Calculated properties

Task: estimate the transition-state theory on optB88-vdW//r²SCAN+rVV10 result for the reaction Ru(tmm)(CO)3 → Ru(tmm)(CO)3* (between the inhibitors; Ru(tmm)(CO)3 = tricarbonyl(trimethylenemethane)ruthenium) at a full inhibitor layer of ethanol (bound by EtOH → C2H5O* + ½ H2; 5.9 per nm²), less one molecule per cell, on clean Mo(110) (at a gas pressure of 10 Pa, in a 1.54 nm² simulation cell) (remark: not checked against measurements; a lower path may exist; from a constrained structure, not a true saddle; the inhibitors move aside, over an unknown barrier; the reference layer relaxed to a lower form; the top may be a constrained point on the way into the layer; with estimated vibrations).
Answer: lg(r_net / s⁻¹) per site, competing pathways excluded, T = 150 °C -11.5, lg(r_net / s⁻¹) per site, competing pathways excluded, T = 250 °C -9.8 and lg(r_net / s⁻¹) per site, competing pathways excluded, T = 350 °C -8.5

Q: What does transition-state theory on r²SCAN+rVV10 give for the reaction N-H* + Hf(NEtMe)4 → N-Hf(NEtMe)3* + HNEtMe (Hf(NEtMe)4 = tetrakis(ethylmethylamido)hafnium) on NH₂/OH/NH-terminated amorphous Si₂N₂O (1.7, 3.4 and 3.4 groups/nm², respectively) (at a gas pressure of 10 Pa, in a 1.18 nm² simulation cell) (remark: this method missed its lab check on sticking probabilities; crowded by its periodic images; its edge-sharing tetrahedra may be unusually reactive; one patch of a glass that a learned potential made; the slab has a lower form; with estimated vibrations)?
A: The lg(r_net / s⁻¹) per site, competing pathways excluded, T = 150 °C is 1.4, the lg(r_net / s⁻¹) per site, competing pathways excluded, T = 250 °C is -0.8, the lg(r_net / s⁻¹) per site, competing pathways excluded, T = 350 °C is -2.2 and the lg(r_net / s⁻¹) per site, competing pathways excluded, T = 450 °C is -3.2.

Task: estimate the transition-state theory on optB88-vdW//r²SCAN+rVV10 result for the reaction Ru(chd)(CO)3 → C9H7O3Ru* + H* (by C-H scission, on the surface's metal atoms; Ru(chd)(CO)3 = tricarbonyl(1,3-cyclohexadiene)ruthenium) at a full inhibitor layer of pyridine (bound by pyridine → C5H4N* + ½ H2; 4.5 per nm²) on clean TiN(100) (at a gas pressure of 10 Pa, in a 1.78 nm² simulation cell) (remark: not checked against measurements; from a constrained structure, not a true saddle; its electronic state is in doubt; the final products' energy is unknown; with estimated vibrations).
Answer: lg(r_net / s⁻¹) per site, competing pathways excluded, T = 150 °C -36.1, lg(r_net / s⁻¹) per site, competing pathways excluded, T = 250 °C -29.6 and lg(r_net / s⁻¹) per site, competing pathways excluded, T = 350 °C -25.1

Q: What does transition-state theory on optB88-vdW//r²SCAN+rVV10 give for the reaction Ru(tmm)(CO)2* + H2 → Ru(tmm)(CO)(H2)* + CO on amorphous Si3N4 with 4.3 NH2 and 4.3 NH per nm², carrying the product of Ru(tmm)(CO)3 → Ru(tmm)(CO)2* + CO (at a gas pressure of 10 Pa, in a 1.16 nm² simulation cell) (remark: not checked against measurements; a lower path may exist; its edge-sharing tetrahedra may be unusually reactive; one patch of a glass that a learned potential made; the slab has a lower form; with estimated vibrations)?
A: The lg(r_net / s⁻¹) per site, competing pathways excluded, T = 150 °C is -17.3, the lg(r_net / s⁻¹) per site, competing pathways excluded, T = 250 °C is -13.3, the lg(r_net / s⁻¹) per site, competing pathways excluded, T = 350 °C is -10.5 and the lg(r_net / s⁻¹) per site, competing pathways excluded, T = 450 °C is -8.5.

Q: What does transition-state theory on rev-vdW-DF2//r²SCAN+rVV10 give for the reaction O-H* + MoF6 → O-MoF5* + HF at a full inhibitor layer of ethanol (bound by EtOH + OH* → C2H5O* + H2O; 5.4 per nm²) on amorphous Al₂O₃ surface bearing 7.2 OH groups per nm² (at a gas pressure of 10 Pa, in a 1.11 nm² simulation cell) (remark: not checked against measurements; from a constrained structure, not a true saddle; one patch of a glass that a learned potential made; the slab has a lower form; with estimated vibrations)?
A: The lg(r_net / s⁻¹) per site, competing pathways excluded, T = 250 °C is -4.2, the lg(r_net / s⁻¹) per site, competing pathways excluded, T = 400 °C is -3.6 and the lg(r_net / s⁻¹) per site, competing pathways excluded, T = 550 °C is -3.1.

Task: estimate the transition-state theory on HSE06-D3(BJ)//r²SCAN+rVV10 result for the reaction SiHCl3 → SiHCl2* + Cl* on clean Ge(100)-p(2×2) with buckled dimers (at a gas pressure of 10 Pa, in a 1.28 nm² simulation cell) (remark: r2SCAN+rVV10 missed its lab check on sticking probabilities; a lower path may exist; the product can fall back, so it assumes a further step that takes 1 s).
Answer: lg(r_net / s⁻¹) per site, competing pathways excluded, T = 150 °C 1.5, lg(r_net / s⁻¹) per site, competing pathways excluded, T = 250 °C 1.3, lg(r_net / s⁻¹) per site, competing pathways excluded, T = 350 °C 1.1 and lg(r_net / s⁻¹) per site, competing pathways excluded, T = 450 °C 0.4

Task: estimate the transition-state theory on rev-vdW-DF2//r²SCAN+rVV10 result for the reaction Ru(PhEt)(Et-chd) → Ru(PhEt)* + Et-chd (Ru(PhEt)(Et-chd) = (1-ethyl-1,4-cyclohexadiene)(ethylbenzene)ruthenium) on hydroxylated m-ZrO₂(1̄11) surface (4.5 bridging OH/nm²) (at a gas pressure of 10 Pa, in a 1.33 nm² simulation cell) (remark: this method missed its lab check on sticking probabilities; a lower path may exist; a structure isn't fully relaxed; with estimated vibrations).
Answer: lg(r_net / s⁻¹) per site, competing pathways excluded, T = 150 °C -20.2, lg(r_net / s⁻¹) per site, competing pathways excluded, T = 250 °C -16.7, lg(r_net / s⁻¹) per site, competing pathways excluded, T = 350 °C -14.2 and lg(r_net / s⁻¹) per site, competing pathways excluded, T = 450 °C -12.4

Q: What does transition-state theory on rev-vdW-DF2//r²SCAN+rVV10 give for the reaction MoCl5 → MoCl4* + Cl* on clean Ta(110) (at a gas pressure of 10 Pa, in a 1.23 nm² simulation cell) (remark: this method missed its lab check on sticking probabilities; a lower, reacted state exists; no saddle was found; the path is probably at a poor site; the product can fall back, so it assumes a further step that takes 1 s)?
A: The lg(r_net / s⁻¹) per site, competing pathways excluded, T = 150 °C is -1.9, the lg(r_net / s⁻¹) per site, competing pathways excluded, T = 250 °C is -1.6, the lg(r_net / s⁻¹) per site, competing pathways excluded, T = 350 °C is -1.4 and the lg(r_net / s⁻¹) per site, competing pathways excluded, T = 450 °C is -1.3.

Task: estimate the transition-state theory on rev-vdW-DF2//r²SCAN+rVV10 result for the reaction O-H* + PH3 → O-PH2* + H2 on methylated amorphous SiO₂ with 2.8 Si-CH₃/nm² and 1.4 OH/nm² (model of SiOCH) (at a gas pressure of 10 Pa, in a 1.45 nm² simulation cell) (remark: this method missed its lab check on sticking probabilities; one patch of a glass that a learned potential made; the slab may have a lower form).
Answer: lg(r_net / s⁻¹) per site, competing pathways excluded, T = 150 °C -28.0, lg(r_net / s⁻¹) per site, competing pathways excluded, T = 250 °C -22.4, lg(r_net / s⁻¹) per site, competing pathways excluded, T = 350 °C -18.6 and lg(r_net / s⁻¹) per site, competing pathways excluded, T = 450 °C -15.9

Q: What does transition-state theory on rev-vdW-DF2//r²SCAN+rVV10 give for the reaction O-H* + SiMe3(NMe2) → O-SiMe3* + HNMe2 (SiMe3(NMe2) = (dimethylamino)trimethylsilane) on amorphous Ta2O5 with 4.7 OH per nm² (1.27 nm² cell, gas at 10 Pa) (remark: this method missed its lab check on sticking probabilities; a lower path may exist; one patch of a glass that a learned potential made; the slab has a lower form; with estimated vibrations)?
A: The lg(r_net / s⁻¹) per site, competing pathways excluded, T = 150 °C is 4.1, the lg(r_net / s⁻¹) per site, competing pathways excluded, T = 250 °C is 3.3, the lg(r_net / s⁻¹) per site, competing pathways excluded, T = 350 °C is 2.6 and the lg(r_net / s⁻¹) per site, competing pathways excluded, T = 450 °C is 2.1.

Task: estimate the transition-state theory on r²SCAN+rVV10 result for the reaction Ru(C6H6)(chd) → C12H13Ru* + H* (by C-H scission; Ru(C6H6)(chd) = (benzene)(1,3-cyclohexadiene)ruthenium) at a full inhibitor layer of (dimethylamino)trimethylsilane (bound by SiMe3(NMe2) → SiC5H14N* + ½ H2; 1.9 per nm²), less one molecule per cell, on clean Ru(0001) (at a gas pressure of 10 Pa, in a 1.57 nm² simulation cell) (remark: not checked against measurements; a higher saddle may lie on the way; assumes that the H is carried off; with estimated vibrations).
Answer: lg(r_net / s⁻¹) per site, competing pathways excluded, T = 150 °C 4.2, lg(r_net / s⁻¹) per site, competing pathways excluded, T = 250 °C 4.2 and lg(r_net / s⁻¹) per site, competing pathways excluded, T = 350 °C 4.1

Q: What does transition-state theory on optB88-vdW//r²SCAN+rVV10 give for the reaction HfCl4 → HfCl3* + Cl* on 0.50 ML O/W(110) in the (2×1) phase (3-fold hollow sites) (at a gas pressure of 10 Pa, in a 1.13 nm² simulation cell) (remark: r2SCAN+rVV10 missed its lab check on sticking probabilities; no saddle was found; the product can fall back, so it assumes a further step that takes 1 s)?
A: The lg(r_net / s⁻¹) per site, competing pathways excluded, T = 150 °C is 4.2, the lg(r_net / s⁻¹) per site, competing pathways excluded, T = 250 °C is 3.7, the lg(r_net / s⁻¹) per site, competing pathways excluded, T = 350 °C is 1.1 and the lg(r_net / s⁻¹) per site, competing pathways excluded, T = 450 °C is -0.8.

Task: estimate the transition-state theory on rev-vdW-DF2//r²SCAN+rVV10 result for the reaction Ru(EtCp)2 → C14H17Ru* + H* (by C-H scission; Ru(EtCp)2 = bis(ethylcyclopentadienyl)ruthenium) at a full inhibitor layer of butanal (bound by butanal → C4H7O* + ½ H2; 6.1 per nm²) on clean Co(0001) (at a gas pressure of 10 Pa, in a 1.47 nm² simulation cell) (remark: not checked against measurements; a structure isn't fully relaxed; from a constrained structure, not a true saddle; the final products' energy is unknown; the inhibitors move aside, over an unknown barrier; with estimated vibrations).
Answer: lg(r_net / s⁻¹) per site, competing pathways excluded, T = 150 °C -45.8, lg(r_net / s⁻¹) per site, competing pathways excluded, T = 250 °C -37.3 and lg(r_net / s⁻¹) per site, competing pathways excluded, T = 350 °C -31.5

Q: What does transition-state theory on optB88-vdW//r²SCAN+rVV10 give for the reaction [C4H9S]* + Hf(NO3)4 → NO3* + [C4H9S]Hf(NO3)3 at a full inhibitor layer of butanethiol (bound by BuSH → C4H9S* + ½ H2; 6.1 per nm²) on bare Cu(111) (1.48 nm² cell, gas at 10 Pa) (remark: not checked against measurements; a surface atom is drawn up, over an unknown barrier; an inhibitor lifts off the surface, over an unknown barrier; from a constrained structure, not a true saddle; includes a rearrangement of the surface; the final products' energy is unknown; the top may be a constrained point on the way into the layer; with estimated vibrations)?
A: The lg(r_net / s⁻¹) per site, competing pathways excluded, T = 150 °C is -20.7, the lg(r_net / s⁻¹) per site, competing pathways excluded, T = 250 °C is -16.9 and the lg(r_net / s⁻¹) per site, competing pathways excluded, T = 350 °C is -14.3.

Q: What does transition-state theory on rev-vdW-DF2//r²SCAN+rVV10 give for the reaction MoO2Cl* + H2 → MoHOCl(OH)* on O-MoO₂Cl*-bearing amorphous TiO₂ surface with 4.1 OH per nm², made by O-H* + MoO₂Cl₂ → O-MoO₂Cl* + HCl (at a gas pressure of 10 Pa, in a 1.46 nm² simulation cell) (remark: not checked against measurements; one patch of a glass that a learned potential made; the precursor's own reaction is doubtful; the product can fall back, so it assumes a further step that takes 1 s; with estimated vibrations)?
A: The lg(r_net / s⁻¹) per site, competing pathways excluded, T = 150 °C is -16.4, the lg(r_net / s⁻¹) per site, competing pathways excluded, T = 250 °C is -14.9, the lg(r_net / s⁻¹) per site, competing pathways excluded, T = 350 °C is -14.4 and the lg(r_net / s⁻¹) per site, competing pathways excluded, T = 450 °C is -14.1.

Task: estimate the transition-state theory on ωB97M-V//r²SCAN+rVV10 result for the reaction MoO2Br2 → MoO2Br* + Br* on amorphous WO₃ with 4.1 × 10¹⁴ OH/cm² (model of W native oxide) (at a gas pressure of 10 Pa, in a 1.46 nm² simulation cell) (remark: r2SCAN+rVV10 missed its lab check on sticking probabilities; a lower path may exist; a structure isn't fully relaxed; one patch of a glass that a learned potential made; the product can fall back, so it assumes a further step that takes 1 s; the saddle may be that of another motion; with estimated vibrations).
Answer: lg(r_net / s⁻¹) per site, competing pathways excluded, T = 150 °C -7.6, lg(r_net / s⁻¹) per site, competing pathways excluded, T = 250 °C -8.9, lg(r_net / s⁻¹) per site, competing pathways excluded, T = 350 °C -9.8 and lg(r_net / s⁻¹) per site, competing pathways excluded, T = 450 °C -10.4